r²SCAN+rVV10 gives rutile IrO2(100) on a cubic CaO(100) substrate (remark: this method failed a lab check: work of separation) a work of separation of 0.649 J m⁻².
r²SCAN+rVV10 gives P21/c LaTaO4(100) on Pnma YScO3(001), fit 2 a work of separation of 1.68 J m⁻², a minimum distance across the interface d_min of 2.26 Å and an interface dipole barrier of -0.673 eV.
r²SCAN+rVV10 gives fcc Al(110) on a tetragonal AgGaS2(101) substrate (remark: this method failed a lab check: work of separation) a work of separation of 1.38 J m⁻².
r²SCAN+rVV10 predicts that Pbcm TlF(100) on F-43m ZnTe(110) has a work of separation of 0.201 J m⁻², a minimum distance across the interface d_min of 3.82 Å and an interface dipole barrier of 0.0645 eV.